With PBE+D3(BJ), we obtain for Cl_Se (next to 3 Mo) in monoclinic WMo3S5Se3 in #6 (1 out of 6) a cell length a of 5.526 Å, a b-axis length of 3.192 Å, a cell length c of 12.36 Å, a doped-site bond distance d_avg, averaged over the 3 nearest neighbours of 2.526 Å and a ΔV_atom/V_atom of -0.508 %.
With r2SCAN+rVV10, we obtain for a (11-20)-oriented rhombohedral NbSiC2 surface in #160 (film thickness 4.8 Å) (remark: doubtful: it includes the strain energy of another functional's geometry) a specific surface energy of 2.1 J m⁻².